r²SCAN (VASP) predicts that S on P's site at the intrinsic stacking fault on (111) in InP (F-43m) (charge +1) has a Bader charge of S (on the site nearest the fault plane) of -0.9 e, a shortest S-In distance (on the site nearest the fault plane) of 2.666 Å, a displacement of S off its site (on the site nearest the fault plane) of 0.00 Å, a Bader charge of S (far from the fault) of -0.9 e, a shortest S-In distance (far from the fault) of 2.665 Å and a displacement of S off its site (far from the fault) of 0.00 Å.
DFT (r2SCAN) predicts that S solute atom at an Te lattice site, coherent TB on (111), in zinc telluride ZnTe (F-43m) (a rotation twin, charge 0) has a Bader charge of S (on the site nearest the fault plane) of -0.96 e, a distance from S to its nearest atom (on the site nearest the fault plane) of 2.411 Å, a Bader charge of S (far from the fault) of -0.96 e, a distance from S to its nearest atom (far from the fault) of 2.41 Å and a relaxation volume (far from the fault) of -20.4 Å³.